Calculated properties

Formula; Space group; Theory; Maximum local spin moment [μB]
CdMnS₂ (cadmium manganese sulfide); Cm; SCAN; 4.296